First-principles data

crystal	case	functional	remark	nearest-neighbor distance of Mo [Å]
an extra Mo atom in organosilicate glass (SiCOH) with CH2 as a quarter of its bridges	charge +3, mean over cells' lowest sites	r²SCAN	this method missed its lab check; the glass is a bond-switching model	2.11